DFT results

When L10 AuCu (-0.8% strain applied along the [001] axis) is calculated with N12, the min. optical phonon freq. at Γ (imag. as negative) is 161.6 cm^-1.